Computed values

When cubic barium fluoride is calculated with BEEF-vdW, the energy of formation is -4.07 eV/atom. In the lab, it shows a formation enthalpy of -1207.1 kJ/mol (298 K).